Calculated properties

According to HSE06 hybrid DFT, tetragonal CaMgSe2 in P4/mmm, #123 has a me* of 0.28 m_e.
According to DFT (PBEsol), orthorhombic Mo3CuAl2 in Amm2, #38 (remark: without LO-TO splitting) has a highest Γ-point phonon frequency of 387 cm^-1.
At the evGW0@PBEsol level, Mg3BeSe4 in P-43m shows a calculated energy band gap of 4.16 eV.
At the HSE06 hybrid DFT level, Ba4NaCuO6 in C2/m shows an enthalpy of formation of -2.05 eV/atom.
At the DFT (PBEsol) level, tetragonal SmIr2Ge2 in I4/mmm, #139 shows a calculated energy band gap of 0.00 eV.
At the PET-OMAD-S (machine-learned potential) level, orthorhombic Tl2SBr3Cl3 in Fmm2, #42 shows an enthalpy of formation of -0.55 eV/atom.
According to PET-OMAD-S (machine-learned potential), orthorhombic Zr4C3O in Cmmm, #65 (remark: without LO-TO splitting) has a highest Γ-point phonon frequency of 635 cm^-1.
According to DFT (PBEsol), orthorhombic Mn5FeAl3 in Fmm2, #42 has an enthalpy of formation of -0.28 eV/atom.
At the HSE06 hybrid DFT level, trigonal GaAl5N3P3 in P3m1, #156 shows a calculated energy band gap of 0.19 eV.
At the PET-MAD-S 1.6 (machine-learned potential) level, C40 NbSi2 in P6222 shows a lowest zone-center optical phonon frequency (negative if imaginary) of 178.2 cm^-1.
According to r2SCAN meta-GGA, trigonal Ta2ZrSi2C5 in P3m1, #156 (remark: without LO-TO splitting) has a highest Γ-point phonon frequency of 766 cm^-1.
At the PET-MAD-S 1.6+D3(BJ) (machine-learned potential) level, Sn3GeSi6 in R3m shows an enthalpy of formation of 0.14 eV/atom.
At the r²SCAN+rVV10 level, TiNbGeC in P-3m1 shows an enthalpy of formation of -0.78 eV/atom.
According to r2SCAN meta-GGA, monoclinic YAgSe2 in C2/m, #12 (+0.5% biaxial strain in the (010) plane) has a static dielectric constant ε0 of 13.6.
According to DFT (PBEsol), Ag2Cu3Ge in R-3m has a V/N of 13.8 Å³/atom.
At the HISS+SOC level, trigonal Ba2Ag in P-3m1, #164 (remark: without LO-TO splitting) shows a highest Γ-point phonon frequency of 86 cm^-1.
According to AM05, cubic LiTiPdTl in F-43m, #216 has a V/N of 15.9 Å³/atom.
According to TPSS, hexagonal YNi2Al3 in P6/mmm, #191 (on the lattice of YPd2Al3) has a density of states within about 0.2 eV of the Fermi energy of 0.542 states/eV per atom and a maximum atom-resolved spin moment of 0.000 μ_B.
According to HSE06 hybrid DFT, rhombohedral CaNiF6 in R-3, #148 (+3% uniaxial strain along [1-100]) has a V/N of 14.0 Å³/atom.
According to optB86b-vdW, HfRuCuSi2 in I-4m2 has a density of states within about 0.2 eV of the Fermi energy of 0.649 states/eV per atom.
According to DFT (PBEsol), Al4NP3 in Cm has a calculated energy band gap of 0.48 eV.
At the N12 level, tetragonal CuAl2AsS2 in I-4m2, #119 shows a second-order elastic constant C13 of 64.20 GPa, a second-order elastic constant C33 of 111.8 GPa, a second-order elastic constant C44 of 47.75 GPa, a Poisson's ratio νH in the Hill approximation of 0.300, a polycrystalline longitudinal elastic wave velocity vl of 6.011 km/s and a vt (polycrystal) of 3.210 km/s.
According to PET-OMAD-S (machine-learned potential), tetragonal BaCaZn in I4mm, #107 has a second-order elastic constant C44 of 12.81 GPa, a Poisson's ratio νH in the Hill approximation of 0.217, a polycrystalline longitudinal elastic wave velocity vl of 3.060 km/s, a vt (polycrystal) of 1.839 km/s and a θD from the mean sound velocity of 186.4 K.
According to rev-vdW-DF2, tetragonal RuRh2Pt in I-4m2, #119 (+1% uniaxial strain along [001]) has a density of states within about 0.2 eV of the Fermi energy of 1.230 states/eV per atom, an average electron speed at the Fermi level of 4.384 10⁵ m/s, a strain energy Es of 1.396 meV atom⁻¹ and a uniaxial tensile stress (negative in compression) of 3.206 GPa.